Simulation summary

At the PBEsol level, the (001) surface of MnS2 (space group Fd-3m) (4.7 Å film) shows a WF of 5.5 eV.

At the PBEsol level, the Bi_Cu defect in a sheet of CuO (5.56% Bi-doped) (remark: doubtful) shows a WF of 5.0 eV.

At the MS2 level, the (010) surface of TaNbSb2 (space group Imm2) (9.3 Å film) shows a WF of 4.7 eV.

According to LDA, the (10-10) surface plane of trigonal Al3Ni2Co (space group P-3m1) (film 10.5 angstroms in thickness) has a WF of 4.5 eV.

At the PBEsol level, a film with its surfaces parallel to the (0001) planes of Sb (roughly 11 angstroms thick) (remark: doubtful) shows a WF of 4.5 eV.

According to r2SCAN, the (11-20) surface plane of hexagonal ReMgN2 (space group P6_3/mmc) (film 5.8 angstroms in thickness) has a WF of 4.4 eV.

According to r2SCAN, the (11-20) surface plane of hexagonal Ag3Pd (space group P-6m2) (film 4.2 angstroms in thickness) has a WF of 4.3 eV.

According to PBE, the (010) surface plane of orthorhombic Al2Mo (space group Cmmm) (film 6.1 angstroms in thickness) has a WF of 4.3 eV.

At the SCAN level, the (11-20) surface plane of rhombohedral SnBeAs2 (space group R3m) (film 6.0 angstroms in thickness) shows a WF of 5.4 eV.

At the PBEsol level, the (100) surface plane of monoclinic In2MoWAs2 (space group C2/m) (film 18.7 angstroms in thickness) shows a WF of 4.1 eV.

According to LDA, the neutral V_Cd defect in a sheet of TiNiCdTe4 (cell size N_atoms = 28) (remark: doubtful) has a WF of 4.8 eV.

At the PBE level, Ta substituting for W in a sheet of WMoO6 (1 in 4) (remark: doubtful) shows a WF of 9.0 eV.